Simulation summary

NaBiSeTe in R3m | SevenNet-0 (machine-learned potential) | lowest zone-centre optic mode frequency (negative when imaginary) 56.24 cm^-1
orthorhombic Ce₂SiGe in Pmn2₁, #31 | MACE-MPA-0 (machine-learned potential) | lowest zone-centre optic mode frequency (negative when imaginary) 65.11 cm^-1
monoclinic Hf₂ZrTiN₄ in C2/m, #12 | DFT (PBEsol) | lowest zone-centre optic mode frequency (negative when imaginary) 129.7 cm^-1
monoclinic TiSnS₂Se₂ in Pm, #6 | PBE+D3(BJ) | lowest zone-centre optic mode frequency (negative when imaginary) 65.02 cm^-1
orthorhombic GeSi₄C in Imm2, #44 | SevenNet-0 (machine-learned potential) (remark: doubtful: it relaxed to a cell whose proportions differ from the given one's by over 8%) | lowest zone-centre optic mode frequency (negative when imaginary) 112.5 cm^-1
tetragonal CoNiAl₂ in I4/mmm, #139 | PET-OMat-S (machine-learned potential) | lowest zone-centre optic mode frequency (negative when imaginary) 168.8 cm^-1
monoclinic Cd₃ZnSe₂Te₂ in Cm, #8 | Stillinger-Weber (force field) | lowest zone-centre optic mode frequency (negative when imaginary) 59.62 cm^-1
tetragonal BaCu₂PAs in I4mm, #107 | PET-MAD-S 1.6 (machine-learned potential) | lowest zone-centre optic mode frequency (negative when imaginary) 51.73 cm^-1
trigonal In₂GaTe₂Se in P3m1, #156 | SevenNet-l3i5 (machine-learned potential) | lowest zone-centre optic mode frequency (negative when imaginary) 51.72 cm^-1
InGaSb2 in P3m1 | DFT (PBE) | lowest zone-centre optic mode frequency (negative when imaginary) 32.79 cm^-1
Cd2Hg2ZnTe5 in R3m | Stillinger-Weber (force field) | lowest zone-centre optic mode frequency (negative when imaginary) 23.98 cm^-1
NaScPd2 in P4/mmm | PET-OMAD-S (machine-learned potential) | lowest zone-centre optic mode frequency (negative when imaginary) 91.00 cm^-1
orthorhombic VW₃Si₈ in Immm, #71 | SevenNet-0 (machine-learned potential) | lowest zone-centre optic mode frequency (negative when imaginary) 87.75 cm^-1
hexagonal Ti₃S₄ in P6₃/m, #176 | PET-MAD-S 1.6 (machine-learned potential) | lowest zone-centre optic mode frequency (negative when imaginary) 108.1 cm^-1
tetragonal Ni₃Zn₂Ga in P4/mmm, #123 | MACE-MPA-0 (machine-learned potential) | lowest zone-centre optic mode frequency (negative when imaginary) 102.2 cm^-1
monoclinic YNbO₄ in P2/c, #13 | DFT (PBEsol) | lowest zone-centre optic mode frequency (negative when imaginary) 143.7 cm^-1 | mean electronic dielectric constant ε_∞ 4.987 | zero-frequency electronic refractive index (directional average) 2.233